[r²SCAN] Y2Pt4Ga3Sn [P-4m2, tetragonal]: number of electrons in occupied 4p states per Ga atom = 2.3, barycentre of the filled part of the Ga 4p band referenced to the Fermi energy = -3.63 eV, number of electrons in occupied 5s states per Sn atom = 1.2, barycentre of the filled part of the Sn 5s band referenced to the Fermi energy = -8.25 eV, number of electrons in occupied 5p states per Sn atom = 2.7, barycentre of the filled part of the Sn 5p band referenced to the Fermi energy = -3.95 eV
[r²SCAN] Sr3Ac2N4 [C2/m, monoclinic]: number of electrons in occupied 6d states per Ac atom = 1.9, barycentre of the filled part of the Ac 6d band referenced to the Fermi energy = -2.24 eV, number of electrons in occupied 5f states per Ac atom = 0.5, barycentre of the filled part of the Ac 5f band referenced to the Fermi energy = -2.08 eV, number of electrons in occupied 2p states per N atom = 4.3, barycentre of the filled part of the N 2p band referenced to the Fermi energy = -1.06 eV
[r²SCAN] Y3Pt2Ge3 [Cmcm, orthorhombic]: absorption cross section per unit volume of a small sphere in water from 400 to 700 nm = 14 μm²/μm³, absorption cross section per unit volume of a small sphere in water from 700 to 1350 nm = 5.7 μm²/μm³
[r²SCAN] Sr2Pd4AgGa3 [P-4m2, tetragonal]: number of electrons in occupied 4d states per Pd atom = 9.4, barycentre of the filled part of the Pd 4d band referenced to the Fermi energy = -3.20 eV, number of electrons in occupied 4d states per Ag atom = 9.8, barycentre of the filled part of the Ag 4d band referenced to the Fermi energy = -4.89 eV, number of electrons in occupied 4s states per Ga atom = 1.4, barycentre of the filled part of the Ga 4s band referenced to the Fermi energy = -6.48 eV
[HSE06] IrS2Br [R-3m, rhombohedral]: calculated band-gap energy = 1.58 eV
[r2SCAN+rVV10] Cs2KAs [P6_3/mmc, hexagonal]: m_e* = 0.22 m_e
[r²SCAN] RbTiIO6 [P312, trigonal]: ΔE_hull = 22 meV atom⁻¹, E_coh = 4.29 eV atom⁻¹, density ρ = 4.03 g/cm^3, heat of formation with spin-orbit effects included = -1.639 eV atom⁻¹
[r²SCAN] Sc2Hf3Fe2 [C2/m]: density of electronic states at ε_F = 0.80 per eV per atom
[r2SCAN+U+rVV10 shifted to the HSE06 gap] K3VCl7 [Cm, monoclinic]: calculated E_onset − E_g = 0.07 eV, optical absorption edge at 10 μm⁻¹ (direct transitions only) = 2.38 eV, α at 589 nm (direct transitions only) = 0.00 per μm, photovoltaic efficiency limit of a 0.5 μm film from direct optical transitions = 17.3 %
[r2SCAN+U+rVV10] MnScCl6 [C2, monoclinic]: size of the Sc NMR quadrupolar coupling C_Q = 6.54 MHz, highest pure quadrupole resonance frequency of scandium = 1.35 MHz
[r2SCAN+U+rVV10] CuW2Cl10 [P-1, triclinic]: mean Bader charge on copper atoms = 0.99 e, mean Bader charge on tungsten atoms = 2.13 e, mean Bader charge on chlorine atoms = -0.52 e
[r²SCAN] Sr2TiRuO6 [Fm-3m, cubic]: formation energy per atom = -2.77 eV atom⁻¹
[r2SCAN+rVV10] NaTl2PSe4 [I-42m, tetragonal]: mean Bader charge on sodium atoms = 0.85 e, mean Bader charge on thallium atoms = 0.55 e, mean Bader charge on phosphorus atoms = 0.52 e, mean Bader charge on selenium atoms = -0.61 e
[r²SCAN] Mg2Rh2Ge [Immm, orthorhombic]: first-neighbor distance r(Rh–Ge) = 2.38 Å, first-neighbor distance r(Mg–Rh) = 2.80 Å
[r²SCAN] La4Ga3Si [Pmm2, orthorhombic]: C11 = 102 GPa, C12 = 29.8 GPa, C13 = 25.9 GPa, C22 = 95.1 GPa, C23 = 36.8 GPa, C33 = 95.3 GPa
[r2SCAN+U] Zn2FeWO6 [P2_1/c, monoclinic]: ΔE_hull = 85 meV atom⁻¹, density ρ = 7.31 g/cm^3